First-principles data

[r²SCAN] amorphous oxide of In and Zn in the atomic ratio 1:2, Zn atom (neighbours O at 1.94, 2.02 and 2.03 Å; H at 1.64 Å; nearest metal Zn at 2.62 Å; 1.64 Å from the defect) at an O vacancy with one H 3.9 Å away (charge -1; as H on metal; the missing O was bonded to 1 In and 3 Zn; the metals nearest to the vacant site are In at 1.7 Å, Zn at 1.8 Å, In at 2.4 Å, In at 2.5 Å and Zn at 3.2 Å) (remark: not checked against measurements; a learned potential made the glass; it may ionize in a larger cell; metals trap two of the electrons, and in HSE06 such forms are almost never as stable as charge +1; includes a lasting rearrangement of the glass; without the cell's charged background, about 0.2 eV higher per unit of positive charge; with the core hole its sign may differ): initial-state contribution to the Zn 1s binding energy shift from the average over Zn atoms in the defect-free film = 0.85 eV, Zn 1s binding energy shift without final-state effects, relative to the same atom in the absence of the defect = 0.63 eV